Simulation summary

Formula, Space group, Case, Theory, Remark, Result
4H-SiC, -, "Si_C-V_C associate, hexagonal and quasi-cubic C sites, net spin 1 μB at charge +1 and 0 μB at charge 0, metastable configuration at charge +1", r2SCAN, this method missed its lab check, (+1/0) thermodynamic transition level above the valence band edge 0.98 eV; (+1/0) thermodynamic transition level below the conduction band edge 1.63 eV
rhombohedral Bi2Se3, -, N_i, HSE06, "a lower state may be missing; spin-orbit coupling matters here, and is left out; a charge may not be stable; this method missed its lab check", (+3/+2) thermodynamic transition level above the valence band edge 0.11 eV; (+3/+2) thermodynamic transition level below the conduction band edge 0.72 eV
Al_Se point defect in suspended monolayer InSe, -, -, dielectric-dependent range-separated hybrid r2SCAN, such values missed their lab check, (0/-1) thermodynamic transition level above the valence band edge 2.02 eV; (0/-1) thermodynamic transition level below the conduction band edge 1.16 eV; vacuum-referenced (0/-1) charge transition level -4.93 eV
InAlP2, P-4m2, Ta_In, r2SCAN with HSE06 band edges, "spin-orbit coupling matters here, and is left out; less sure for a partly filled d or f shell", (+2/+1) thermodynamic transition level above the valence band edge 0.54 eV; (+2/+1) thermodynamic transition level below the conduction band edge 1.72 eV; (+1/0) thermodynamic transition level above the valence band edge 1.20 eV; (+1/0) thermodynamic transition level below the conduction band edge 1.07 eV
zinc-blende ZnS, -, "V_Zn, total magnetic moment 1 μB for q = +1 and 0 μB for q = 0", DD-r2SCAN, -, (+1/0) thermodynamic transition level above the valence band edge 0.40 eV; (+1/0) thermodynamic transition level below the conduction band edge 3.54 eV
Al2SbAs, P-4m2, "Ge_Sb, atomically ordered alloy", r2SCAN+rVV10 with HSE06 band edges, "not converged with the cell's size; spin-orbit coupling matters here, and is left out; this method missed its lab check", (0/-1) thermodynamic transition level above the valence band edge 0.34 eV; (0/-1) thermodynamic transition level below the conduction band edge 0.99 eV
MgZnSe2, P-4m2, "C_Zn, atomically ordered alloy", DD-RSH-CAM, -, (+2/+1) thermodynamic transition level above the valence band edge 1.51 eV; (+2/+1) thermodynamic transition level below the conduction band edge 2.24 eV; (+1/0) thermodynamic transition level above the valence band edge 2.22 eV; (+1/0) thermodynamic transition level below the conduction band edge 1.53 eV; (0/-1) thermodynamic transition level above the valence band edge 2.56 eV; (0/-1) thermodynamic transition level below the conduction band edge 1.19 eV
diamond cubic Si, Fd-3m, "Sb on Si's site next to interstitial C, in its lowest form at each charge", r2SCAN, one charge would lose its carrier to a band, "(0/-1) thermodynamic transition level above the valence band edge 0.78 eV; pressure dependence of the (0/-1) level above EV, d(ET − EV)/dP -16 meV/GPa; pressure coefficient of the energy separation from the (0/-1) level up to the CBM -2 meV/GPa"
HfZrO4, Pc, "N_O, O site, CN = 2 Hf + 2 Zr, ⟨d⟩ = 2.19 Å, M = 0 μB (q = +7) and 1 μB (q = +6), metastable geometry for q = +6", HISS, it has rearranged away from the named sites; one charge is never the lowest (negative U); an unsure charge correction; a lower structure may be missing; this method missed its lab check, (+7/+6) thermodynamic transition level above the valence band edge 4.39 eV; (+7/+6) thermodynamic transition level below the conduction band edge 2.10 eV
InGaZnO4, P2/m, "N_O-Sn_Ga associate, with an ordered cation distribution, O site with local environment 2 Ga + 2 Zn, mean neighbour distance 2.03 Å, net spin moment 1 μB when the charge is +1 and 0 μB when it is 0, in a metastable geometry when it is 0", HISS, this method missed its lab check, (+1/0) thermodynamic transition level above the valence band edge 1.99 eV; (+1/0) thermodynamic transition level below the conduction band edge 2.05 eV
In_S defect in a free-standing 1T-HfS2 monolayer, -, -, HSE06, "a shallow level, mostly set by the cell's size; depends on the cell's size; such values missed their lab check", (+1/0) thermodynamic transition level above the valence band edge 1.93 eV; (+1/0) thermodynamic transition level below the conduction band edge 0.25 eV; vacuum-referenced (+1/0) charge transition level -5.12 eV
α-Al2O3, R-3c, "Mg_Al-Mg_Al associate, minimum-energy configuration at every charge state", DD-r2SCAN, the spin is unsure; not checked against measurements, "(+1/0) thermodynamic transition level above the valence band edge 1.11 eV; pressure dependence of the (+1/0) level above EV, d(ET − EV)/dP -10 meV/GPa; pressure coefficient of the energy separation from the (+1/0) level up to the CBM 60 meV/GPa"
GaN, -, "Be_Ga-F_N associate, minimum-energy configuration at every charge state", r2SCAN, one charge would lose its carrier to a band; not checked against measurements, "(+1/-1) thermodynamic transition level above the valence band edge 2.48 eV; pressure dependence of the (+1/-1) level above EV, d(ET − EV)/dP -3 meV/GPa; pressure coefficient of the energy separation from the (+1/-1) level up to the CBM 39 meV/GPa"
ferroelectric LiNbO3, R3c, B_Nb, DD-RSH-CAM, -, (+3/-2) thermodynamic transition level above the valence band edge 2.74 eV; (+3/-2) thermodynamic transition level below the conduction band edge 3.46 eV
rhombohedral YOF, -, As_F, HSE06, an unsure finite-size correction; the host's gap may be too narrow, (+6/+4) thermodynamic transition level above the valence band edge 1.70 eV; (+6/+4) thermodynamic transition level below the conduction band edge 4.94 eV
self-trapped holes (a peroxide at charge +2) in amorphous In-Ga-Zn oxide (In:Ga:Zn = 2:1:2), -, "around an O site at the top of the valence band (atoms within a few Å), original neighbours Zn 1.91 Å, Zn 1.95 Å, In 2.04 Å, Zn 2.22 Å", DD-PBE0, "a learned potential made the glass; not checked against measurements, and a related check on crystals missed; one site in one model", (+2/0) thermodynamic transition level above the valence band edge 1.24 eV
orthorhombic Sb2Se3, -, "Sn_Se, substitutional on Wyckoff letter c (multiplicity 4), antimony coordination number 3, mean neighbour distance 2.87 Å", DD-RSH-CAM, -, (+4/0) thermodynamic transition level above the valence band edge 0.59 eV; (+4/0) thermodynamic transition level below the conduction band edge 0.78 eV
CdTe, -, Ge_Te, DD-RSH-CAM, "spin-orbit coupling matters here, and is left out; a charge may not be stable", (+4/+2) thermodynamic transition level above the valence band edge 0.22 eV; (+4/+2) thermodynamic transition level below the conduction band edge 1.75 eV
galena (PbS), Fm-3m, Si_i, HSE06 + a hydrogenic model with r2SCAN's band mass, "a lower state may be missing; spin-orbit coupling matters here, and is left out; this method missed its lab check", (+2/+1) thermodynamic transition level above the valence band edge 0.80 eV; (+2/+1) thermodynamic transition level below the conduction band edge 0.00 eV; (+1/0) thermodynamic transition level above the valence band edge 0.80 eV; (+1/0) thermodynamic transition level below the conduction band edge 0.00 eV
rutile SnO2, P42/mnm, Na on Sn's site, DD-RSH-CAM, the host's gap may be too wide, (0/-1) thermodynamic transition level above the valence band edge 2.27 eV; (0/-1) thermodynamic transition level below the conduction band edge 1.87 eV
luzonite Ga3AlAs4, P-43m, "Nb_Ga, atomically ordered alloy", DD-RSH-CAM, less sure for a partly filled d or f shell, (+1/0) thermodynamic transition level above the valence band edge 0.41 eV; (+1/0) thermodynamic transition level below the conduction band edge 1.49 eV
Zn2SnO4, P4122, interstitial Cu, G0W0@r2SCAN + r2SCAN relaxation energies, a lower state may be missing; less sure for a partly filled d or f shell; an unsure finite-size correction; the carriers may be the host's own; a charge may not be stable; the host's gap may be too narrow; not converged with the cell's size; not checked against measurements, (+3/+2) thermodynamic transition level above the valence band edge 0.37 eV
HfSiO4, I41/amd, "Ti_Hf, total magnetic moment 1 μB for q = -1 and 2 μB for q = -2", HISS, this method missed its lab check, (-1/-2) thermodynamic transition level above the valence band edge 6.88 eV; (-1/-2) thermodynamic transition level below the conduction band edge 1.32 eV
Si2CN4, Aea2, interstitial Cr, r2SCAN with HSE06 band edges, a lower state may be missing; less sure for a partly filled d or f shell; a charge may not be stable; an unsure finite-size correction; the carriers may be the host's own; the host's gap may be too narrow, (+3/+2) thermodynamic transition level above the valence band edge 0.04 eV; (+3/+2) thermodynamic transition level below the conduction band edge 5.73 eV; (-2/-3) thermodynamic transition level above the valence band edge 5.50 eV; (-2/-3) thermodynamic transition level below the conduction band edge 0.28 eV; (-3/-4) thermodynamic transition level above the valence band edge 5.67 eV; (-3/-4) thermodynamic transition level below the conduction band edge 0.10 eV